formula, symmetry, theory, result
ZnNi4Ca2P3, P-4m2, r²SCAN, mean Bader charge (Ca) 1.38 e; mean Bader charge (Ni) -0.13 e; mean Bader charge (Zn) 0.20 e; mean Bader charge (P) -0.82 e
CuPdLaAs2, I-4m2, r²SCAN, permittivity at 633 nm (ε1) 1.4; permittivity at 633 nm (ε2) 14
SnMnSe3, P2_1/m, r²SCAN+rVV10, states at the Fermi level 0.35 per eV per atom
GaNi3Mg2, P6_3/mmc, r²SCAN, elastic constant (C11) 223 GPa; elastic constant (C12) 71.4 GPa; elastic constant (C13) 76.8 GPa; elastic constant (C33) 237 GPa; elastic constant (C44) 53.0 GPa
Bi2Ir2TiZr, Pm, r²SCAN, nearest neighbours (Ti–Ir) 2.69 Å; nearest neighbours (Ir–Bi) 2.70 Å; nearest neighbours (Zr–Ir) 2.75 Å
Sr4GeAs4, P-43n, r²SCAN+rVV10, "band centre from the valence band top (filled shells, As 4p) -1.47 eV"
TaRu3Ca2Ba6O18, Cm, r²SCAN, volume 14.9 Å³ per atom
PaNiKO4, Imma, r²SCAN+U, mean electron mass 21.00 electron masses